compound  space group  case  functional  formation energy [eV/atom]  measured
Li3LaAs2  P-3m1  -  r²SCAN  -1.18  -
Zn4NiY  Cmmm  -  r²SCAN  -0.36  -
CrAg2Si  P4mm  spin-restricted  r²SCAN  -0.02  -
Ga2Pt3As  Pnma  -  r²SCAN  -0.60  -
Sc2MgGeP4  Pm  -  r²SCAN+rVV10  -0.99  -
BeMoO3  P21/c  -  r²SCAN  -2.39  -
Zn6Y2Ge3  P-62m  -  r²SCAN  -0.44  -
LaF2  I4/mmm  -  r²SCAN  -3.79  -
Ge3MoN3  P4/nmm  -  r²SCAN  0.09  -
Fe5Si3  Pbam  -  r²SCAN  -0.15  Fe5Si3 (P63/mcm): formation enthalpy = -244.8 kJ/mol
rock-salt LaTe  Fm-3m  -  SCAN  -1.75  formation enthalpy = -279.2 kJ/mol (298 K, Knudsen effusion mass spectrometry)
AgGaSnO2  P1  -  r²SCAN+rVV10  -1.31  -
InCo4Fe3  Im-3m  -  r²SCAN  -0.04  -
Co9Nb6Sb8  F-43m  -  r²SCAN  -0.27  -
Be2CO4  I-42d  -  r²SCAN  -2.07  -
Sn3N2  P-3m1  -  r²SCAN+rVV10  0.41  -